crystal & case & method & remark & result \\
\hline
initially bare monoclinic ZrO2(-111), then modified (O replaced by 2 F: 6.8 per nm²) & recoil ejection of ZrF from the surface, kick along the outward normal to the group ZrF as a whole with ligands that it shared with its neighbours, which has 4 Zr-O, 3 Zr-F and 1 F-Zr bonds to the surface and whose Zr lies 2.95 Å below the highest atom, 1.33 nm² cell at 0 K, one trajectory after a recoil of 14.21 eV, the departing fragment being the kicked atoms with any ligands that hung on them, less any that have broken away & r2SCAN molecular dynamics & may be off, as the trajectory didn't conserve energy well & M$_{frag}$ (atomic spheres) at 107.62 fs 0.00 Bohr magnetons; M$_{frag}$ (atomic spheres) at 136.34 fs 0.00 Bohr magnetons; M$_{frag}$ (atomic spheres) at 175.34 fs 0.00 Bohr magnetons; M$_{frag}$ (atomic spheres) at 217.34 fs 0.00 Bohr magnetons; M$_{frag}$ (atomic spheres) at 253.34 fs 0.00 Bohr magnetons \\
amorphous HfO2 with 6.7 OH per nm², then modified (added HCl: 0.8 per nm²) & recoil ejection of HfCl from the surface, simulated at 0 K in a 1.19 nm² cell, one trajectory: HfCl (6 Hf-O bonds to the surface, Hf 3.26 Å below the highest atom) kicked as a whole along the outward normal with 20.41 eV, the departing fragment being the kicked atoms plus any ligands held on them, less any that have broken away & r2SCAN molecular dynamics & may be off, as the trajectory didn't conserve energy well; a learned potential made the glass & M$_{frag}$ (atomic spheres) at 13.3 fs 0.00 Bohr magnetons; M$_{frag}$ (atomic spheres) at 25.3 fs 0.00 Bohr magnetons; M$_{frag}$ (atomic spheres) at 41.8 fs 0.00 Bohr magnetons; M$_{frag}$ (atomic spheres) at 59.8 fs 0.00 Bohr magnetons; M$_{frag}$ (atomic spheres) at 79.3 fs 0.00 Bohr magnetons; M$_{frag}$ (atomic spheres) at 101.8 fs 0.00 Bohr magnetons \\